{"formula": "trigonal PbMgSeTe", "sg": "P3m1", "case": "P = 1.5 GPa", "xc": "DFT-PBEsol", "directional harmonic mean hole mass ⟨1/mh*⟩⁻¹ [m0]": 0.425}